According to HSE06, the (100) surface of Zr-Ni compound Zr₅Ni₂ (space group C2/c) (7.6 Å thick) (remark: doubtful: it includes the strain energy of another functional's geometry) has a surface energy of 1.9 J/m².
According to HSE06, the (110) surface of Pt5Pd3 (space group P4/mmm) (3.9 Å film) (remark: doubtful: it includes the strain energy of another functional's geometry) has a surface energy of 1.9 J/m².
According to HISS, the (100) surface of scandium ruthenium phosphide ScRu₂P₂ (space group I4/mmm) (4.0 Å thick) (remark: doubtful: it includes the strain energy of another functional's geometry) has a surface energy of 2.2 J/m².
At the PET-OMat-S (machine-learned potential) level, the (101) surface of Pt-Zn compound Pt₅Zn (space group P4/mmm) (10.7 Å thick) shows a surface energy of 1.6 J/m².